{"formula": "HfO2:Ba (Pca2₁, 6.25% cation-site substitution, 3.12% of O sites vacant for charge balance)", "case": "(111) film at +2% biaxial strain, one quasi-random Hf30Ba2O62 cell, single domain, axis 1 the long one and 3 along the polarization as counted from fluorite", "xc": "r2SCAN meta-GGA", "remark": "not checked against measurements; the polar phase is strongly distorted", "piezoelectric constant e31 [C/m²]": -3.09, "piezoelectric constant e32 [C/m²]": -3.90, "piezoelectric constant e15 [C/m²]": -0.42, "piezoelectric constant e24 [C/m²]": 0.31}